Computed values

ordered LaNiGe₀.₅Si₀.₅ in P6̄m2
functional: LDA
elastic constant C33: 144.1 GPa
elastic constant C44: 35.42 GPa
ν_VRH: 0.368
isotropic aggregate VP: 4.561 km s⁻¹
polycrystalline transverse sound velocity: 2.087 km s⁻¹
Debye characteristic temperature from elastic data: 259.1 K

TaTi₂C₃ in P4/nmm
functional: LDA
remark: doubtful: it includes the strain energy of another functional's geometry
formation energy: -0.87 eV per atom

CoTe₅ in P2/m
functional: PET-OMat-S (machine-learned potential)
remark: doubtful; without LO-TO splitting
highest optical phonon frequency at Γ: 218 cm-1

ZnAl2SiN4 in Pm
functional: PBEsol
lowest optical phonon frequency at Γ (imaginary shown as negative): 152.8 cm-1